Simulation summary

1. TiCl4 on H-covered Ru(0001) (θ_H = 1 ML, fcc hollows), undissociated, 0.99 molecules/nm²: RPA@PBEsol//r²SCAN+rVV10 (remark: not checked against measurements) energy of adsorption, negative when adsorption is favorable -0.40 eV
2. HCl on a fluorinated bixbyite In2O3(111) slab with 3.4 F in bridging sites per nm², undissociated, 0.56 molecules/nm²: rev-vdW-DF2//r²SCAN+rVV10 (remark: not checked against measurements; at best metastable, as a reacted form is lower in r2SCAN+rVV10) energy of adsorption, negative when adsorption is favorable -0.17 eV